Simulation summary

Crystal & System & Theory & Cobalt height increase Δh at 15.34 fs [Å] & Cobalt height increase Δh at 31.28 fs [Å] & Cobalt height increase Δh at 43.98 fs [Å] & Cobalt height increase Δh at 57.28 fs [Å] & Cobalt height increase Δh at 74.25 fs [Å] & Cobalt height increase Δh at 93.28 fs [Å] \\
\hline
Co(0001) without adsorbates & recoil ejection of Co from the surface, kick 50° from the outward normal at a random open azimuth to the Co atom, which has 9 Co-Co bonds to the surface and is outermost, 0.63 nm² cell at 0 K, one trajectory after a recoil of 8.514 eV & r2SCAN molecular dynamics & 0.51 & 1.06 & 1.53 & 2.01 & 2.54 & 3.03 \\